DFT results

Cs2I6PbV [#225]
functional: DFT (PBEsol)
mass per unit volume: 5.136 g/cm³
average nearest-neighbor distance: 3.106 Å
lattice parameter along the a axis: 11.85 Å
mean first-shell distance at the I site: 2.793 Å

HfVO4 [R-3m]
functional: DFT (PBEsol)
mass per unit volume: 8.447 g/cm³
average nearest-neighbor distance: 2.060 Å
lattice parameter along the a axis: 3.465 Å
unit-cell parameter c: 16.65 Å
mean bond length between the V site and its 8 nearest neighbours: 2.068 Å

alpha-GaN
functional: DFT (PBEsol)
mass per unit volume: 6.106 g/cm³
average nearest-neighbor distance: 1.946 Å
lattice parameter along the a axis: 3.184 Å
unit-cell parameter c: 5.187 Å
mean bond length between the Ga site and its 4 nearest neighbours: 1.948 Å
experiment: density 6.095 g/cm³ (wurtzite, 300 K), a = 3.189, c = 5.185 Å (300 K)

BiAsSeTe2 [R3m]
functional: PBE+D3(BJ)
mass per unit volume: 7.233 g/cm³
average nearest-neighbor distance: 2.922 Å
lattice parameter along the a axis: 4.125 Å
unit-cell parameter c: 28.89 Å
mean bond length between the As site and its 6 nearest neighbours: 2.854 Å

Al7NbRh3W [#149]
functional: DFT (PBE)
mass per unit volume: 7.024 g/cm³
average nearest-neighbor distance: 2.666 Å
lattice parameter along the a axis: 4.957 Å
unit-cell parameter c: 8.604 Å
mean bond length between the Nb site and its 12 nearest neighbours: 2.828 Å

PbTiCSn [P3m1]
functional: DFT (PBE)
mass per unit volume: 7.458 g/cm³
average nearest-neighbor distance: 2.286 Å
lattice parameter along the a axis: 3.503 Å
unit-cell parameter c: 8.084 Å
mean first-shell distance at the Ti site: 1.962 Å

AlBP2 [#51]
functional: rev-vdW-DF2
mass per unit volume: 2.150 g/cm³
average nearest-neighbor distance: 1.970 Å
lattice parameter along the a axis: 6.956 Å
lattice constant b: 3.477 Å
unit-cell parameter c: 6.369 Å
mean first-shell distance at the P site: 1.913 Å

LaNbO6Sr2 [#123]
functional: DFT (PBE)
mass per unit volume: 5.090 g/cm³
average nearest-neighbor distance: 2.268 Å
lattice parameter along the a axis: 4.349 Å
unit-cell parameter c: 8.678 Å
mean bond length between the La site and its 6 nearest neighbours: 2.262 Å